Calculated properties

A neutral vacancy on the nitrogen sublattice (site 1 of 4) in ordered Ga0.75Al0.25N [No. 42] (32-atom cell) was studied in DFT (r2SCAN), where its net magnetic moment of the simulation cell (spin only) equals 1 μ_B and its maximum spin magnetic moment on a single atom equals 0.098 μ_B. Within DFT-PBEsol, a gallium dopant on a silicon site (next to 6 Ca and 3 Sr) in Ca1 Si1 Sr1 [No. 157] (1 in 9) (remark: doubtful) is found to have a net magnetic moment of the simulation cell (spin only) of 0.160 μ_B and a maximum spin magnetic moment on a single atom of 0.005 μ_B. Within DFT (r2SCAN), Ti substituting for V (15-fold site) in V5Si3 [P63/mcm] (1 in 20) (remark: doubtful: two programs disagree under PBEsol) is found to have a net magnetic moment of the simulation cell (spin only) of 0.403 μ_B. A neutral zirconium-on-silver antisite (site 2 of 2) in Ag2 Cs2 S3 Se1 Zr1 [No. 1] (36-atom cell) was studied in DFT-PBEsol, where its net magnetic moment of the simulation cell (spin only) equals 1 μ_B and its maximum spin magnetic moment on a single atom equals 0.212 μ_B.